InZn₂ [Fd3̄m, No. 227] by DFT-r2SCAN → optical absorption per unit volume of a small spherical particle in water between 400 and 700 nm 1.8 μm²/μm³, optical absorption per unit volume of a small spherical particle in water between 700 and 1350 nm 0.40 μm²/μm³
ZnAuYLa [F4̄3m, No. 216] by DFT-r2SCAN → optical absorption per unit volume of a small spherical particle in water between 400 and 700 nm 24 μm²/μm³, optical absorption per unit volume of a small spherical particle in water between 700 and 1350 nm 6.6 μm²/μm³
Mn3Fe2 [P4132] by DFT-r2SCAN → ΔE_f 0.11 eV atom⁻¹
InCoSc [Cmcm, No. 63] by DFT-r2SCAN → magnetization M 0.40 Bohr magnetons per atom